DFT results

anatase hafnium(IV) oxide (space group I4_1/amd)
functional: DFT (r2SCAN)
computed least direct gap: 5.27 eV
experiment: HfO2 (phase not stated): smallest direct gap = 5.9 eV